Computed values

substitutional lanthanum on an tantalum site in a-Ru37Ta37N26, mean of the per-site values by r2SCAN (remark: not checked against measurements; a learned potential made the glass; some hops don't start from their lowest state; only 1 site gave a value; sites were chosen for an easy hop of the host's atom) -> binding energy to a neighboring Ta vacancy (positive = attractive) 0.27 eV, Em into a neighbouring V_Ta 0.22 eV, relative activation energy for vacancy hopping vs Ta (barrier difference less binding) -1.52 eV
Re on Ta's site in amorphous Ta50C25N25, mean over sites by PBEsol on r²SCAN geometries (remark: not checked against measurements; a learned potential made the glass; sites were chosen for an easy hop of the host's atom) -> binding energy to a neighboring Ta vacancy (positive = attractive) -0.25 eV, Em into a neighbouring V_Ta 1.54 eV, relative activation energy for vacancy hopping vs Ta (barrier difference less binding) 0.46 eV
substitutional bismuth on an tantalum site in a-Ru50Ta50, mean of the per-site values by PBEsol on r²SCAN geometries (remark: not checked against measurements; a learned potential made the glass; only 2 sites gave a value; sites were chosen for an easy hop of the host's atom) -> binding energy to a neighboring Ta vacancy (positive = attractive) 0.36 eV, Em into a neighbouring V_Ta 0.10 eV
substitutional palladium on an tantalum site in a-Ta39Al14N47, mean of the per-site values by r2SCAN (remark: not checked against measurements; a learned potential made the glass; some hops differ from the host atom's; some hops don't start from their lowest state; sites were chosen for an easy hop of the host's atom) -> binding energy to a neighboring Ta vacancy (positive = attractive) -0.66 eV, relative activation energy for vacancy hopping vs Ta (barrier difference less binding) -0.38 eV
K on Ta's site in amorphous Ta50Si20N30, mean over sites by RPBE on r²SCAN geometries (remark: not checked against measurements; a learned potential made the glass; some hops differ from the host atom's; only 2 sites gave a value; sites were chosen for an easy hop of the host's atom) -> binding energy to a neighboring Ta vacancy (positive = attractive) 1.33 eV
substitutional palladium on an tantalum site in a-Ta50N32O18, mean of the per-site values by RPBE on r²SCAN geometries (remark: not checked against measurements; a learned potential made the glass; some hops differ from the host atom's; only 2 sites gave a value; sites were chosen for an easy hop of the host's atom) -> binding energy to a neighboring Ta vacancy (positive = attractive) -0.05 eV, relative activation energy for vacancy hopping vs Ta (barrier difference less binding) 0.14 eV
Ag on Ta's site in amorphous Ta50N32O18, mean over sites by r2SCAN (remark: not checked against measurements; a learned potential made the glass; some hops differ from the host atom's; only 2 sites gave a value; sites were chosen for an easy hop of the host's atom) -> binding energy to a neighboring Ta vacancy (positive = attractive) -0.02 eV